{"formula": "Si(100)(2×1)-H, one H atop each dimer atom", "case": "etch step H2O2(g) → H2O (near the surface, with no covalent bond to it) + O (on the site's own Ge and its neighbour Si), with the surface's Ge-Si (the named bond) parted (the first reaction of H2O2 near the Ge-Si dimer bond of (*Si)2(*SiH)GeH; Ge in place of the reacting Si atom), cell area 1.18 nm²", "xc": "transition-state theory on r2SCAN+rVV10", "remark": "this method missed its lab check on barriers; another bond may react more easily", "log10(rate/s⁻¹) per free site, from the gas at 1 Torr and 25 °C": -6.2, "log10(rate/s⁻¹) per free site, from the gas at 1 Torr and 250 °C": -2.4, "log10(rate/s⁻¹) per free site, from the gas at 1 Torr and 600 °C": -0.3, "log10 of the unimolecular rate constant in s⁻¹ at 25 °C, adsorbed state to transition state": 0.2, "log10 of the unimolecular rate constant in s⁻¹ at 250 °C, adsorbed state to transition state": 5.2}
{"formula": "AlN(0001) with H₂O adsorbed on a quarter of the first-layer Al atoms and OH on all the others", "case": "surface O atom (bonded to H and Al, and to Hf of the adsorbate; donating an H bond to O; level with the adsorbate-free surface's top heavy atom; one of 3 alike) beside reacted HfCl4 (split into Cl3Hf (on O) and Cl (with no bond to the surface)), surface concentration Γ = 1.00 nm⁻²", "xc": "r2SCAN+rVV10", "remark": "the slab has an unscreened polarization field; the surface is metastable, as it has a lower form; other products may be lower", "r(O-H) [Å]": 1.00, "r(O-Al) [Å]": 1.79, "O–Hf(ads) bond length [Å]": 2.16, "H···O distance as donor D in D–H···O [Å]": 1.77}
{"formula": "the gas-phase dissociation InH2(PH3) → InH(PH3) + H", "xc": "PBE0-D3(BJ)//ωB97X-D3(BJ)", "remark": "not checked against measurements", "bond dissociation energy (BDE) at 0 K [eV]": 1.56}
{"formula": "product complex in the Cu(SiCl₃) + SiCl₄ silylation channel of the gas-phase CuCl + Si₂Cl₆ reaction", "case": "spin multiplicity 1", "xc": "PW6B95-D3(BJ)//ωB97X-D3(BJ)", "remark": "not checked against measurements", "enthalpy change from the free reactants at 298 K [kJ mol⁻¹]": -94.6}
{"formula": "(100) slab in vacuum with 8 cation layers cleaved from bulk θ-Al₂O₃ (space group C2/m)", "case": "indices in the a, b, c = 11.8, 2.9, 5.6 Å setting, adsorbate-free", "xc": "r2SCAN+rVV10", "remark": "not checked against measurements; the k-mesh can miss a band edge", "electron affinity from the bulk CBM, averaged over both surfaces [eV]": 1.47}
{"formula": "clean copper (111) surface", "case": "inhibitor layer of hexamethyldisilazane (bound by SiMe3(NHSiMe3) → Si2C6H18N* + ½ H2), supercell area of 1.48 nm²", "xc": "rev-vdW-DF2//r2SCAN+rVV10", "remark": "r2SCAN+rVV10 missed its lab check on layers' densities and losses; the full layer is unfavourable at 200 °C and 100 Pa; this layer may not form", "coverage-dependent reaction energy per added molecule (2 to 2.7 molecules per nm²) [eV]": 0.25, "coverage-dependent reaction energy per added molecule (2.7 to 3.4 molecules per nm²) [eV]": 2.45}
{"formula": "gaseous In(AsH3)⁻", "case": "anion of: (arsine)indium", "xc": "ωB97M-V//ωB97X-D3(BJ)", "GS spin multiplicity": 3}
{"formula": "melt-quenched amorphous InGaZnO₄ (quench rate 3 K/ps)", "case": "Ga atom (neighbours O at 1.83, 1.86 and 1.86 Å; H at 1.61 Å; nearest metal Zn at 2.85 Å; 1.61 Å from the defect) at an O vacancy holding one H (charge -1; as H on metal; the missing O was bonded to 1 Ga and 2 Zn; nearest metals Ga at 1.8 Å, Zn at 2.0 Å, Zn at 2.7 Å, Ga at 3.0 Å and Ga at 3.3 Å)", "xc": "LAK ΔSCF on r2SCAN geometries", "remark": "not checked against measurements; a learned potential made the glass; metals trap two of the electrons, and in HSE06 such forms are almost never as stable as charge +1; includes a lasting rearrangement of the glass; without the cell's charged background, about 0.2 eV higher per unit of positive charge", "Ga 2p core-level binding energy shift relative to the Ga average in the defect-free film [eV]": 0.14}